Calculated properties

hexagonal Cd<sub>3</sub>S<sub>2</sub>Te (10-10) surface in P6<sub>3</sub>mc, no. 186, 3.7 Å thick film
functional: HSE06 hybrid DFT
specific surface energy: 0.21 J/m2